Calculated properties

When a gallium substitutional on germanium in Fe$_3$Ge in Fm-3m (1 out of 8) is calculated with r²SCAN, the lattice parameter a is 5.754 Å, the ⟨d⟩ from the doped site to its 8 NNs is 2.501 Å and the ΔV/V (per-atom volumes) is 0.094 %.

We ran r2SCAN+D3(BJ) on a sheet of SnAs in R3m (3 layers) and found that its cleavage energy is 0.34 J m-2.

When K$_3$ZrTa$_2$O$_9$ in P-3m1 is calculated with SOGGA11, the D(E) averaged from about 0.4 eV below to about 0.4 eV above E$_F$ is 0.432 states/eV per atom.

When the (11-20) surface of MgHgZn2S4 in R3m (5.9 Å film) is calculated with HSEsol, the calculated E$_g$^dir is 3.101 eV.

We ran r²SCAN on Ni$_2$Ag$_2$Cu$_2$Al$_9$ in P3m1 and found that its D(E) averaged from about 0.4 eV below to about 0.4 eV above E$_F$ is 0.223 states/eV per atom.

When a lead substitutional on tungsten in 2H-WTe$_2$ (1 out of 8) is calculated with r2SCAN+rVV10 (remark: doubtful: the moment doesn't fit the electron count, so bands are partly filled on this k-mesh), the calculated E$_{LUMO}$ − E$_{HOMO}$ is 0.000 eV.

When a nickel substitutional on tungsten in SrWO$_4$ in C2/c (1 out of 4) is calculated with PBEsol (remark: doubtful: it relaxed to a cell whose proportions differ from the given one's by over 8%), the energy of substitution is 10.77 eV.

When a selenium substitutional on iridium in IrO$_2$ in P4$_2$/mnm (doped with 25% selenium) is calculated with optB86b-vdW, the D(E) averaged from about 0.4 eV below to about 0.4 eV above E$_F$ is 0.462 states/eV per atom.

We ran HSE06 on the (100) surface of La2Au2Ga in P4/mbm (7.9 Å film) (remark: doubtful) and found that its D(E) averaged from about 0.2 eV below to about 0.2 eV above E$_F$ is 0.701 states/eV per atom.

We ran r²SCAN on TlO$_4$Br (001) in Pnma (film 11.4 angstroms in thickness) and found that its E$_{vac}$ − E$_{VBM}$ is 7.84 eV.

We ran rVV10 on TiZrTaSe6 in R3 and found that its cell volume per atom is 23.8 Å3/atom.

When Ag$_3$TeSe$_4$ in Pmn2$_1$ is calculated with mBEEF, the calculated bandgap is 0.00 eV.

When NbCr$_6$Sn$_5$Ge in P-6m2 is calculated with TM (remark: doubtful: it includes the strain energy of another functional's geometry), the E$_{form}$ is 0.06 eV/atom.

When the neutral silicon vacancy (6-fold site) in Nb$_{10}$Si$_7$ in P-31m (Nb-rich case, periodic cell with 34 atoms) is calculated with r2SCAN-L (remark: doubtful: it includes the strain energy of another functional's geometry), the ΔE$_f$ is -0.11 eV.

When Ba3SnN in P63/mmc is calculated with r2SCAN+SOC (remark: doubtful: it includes the strain energy of another functional's geometry), the E$_{form}$ is -0.74 eV/atom.

When K3Ag3Os3I2Cl16 in P1 (far pair) is calculated with HSEsol (remark: doubtful: it includes the strain energy of another functional's geometry), the pair binding energy (negative = bound) is 0.003 eV.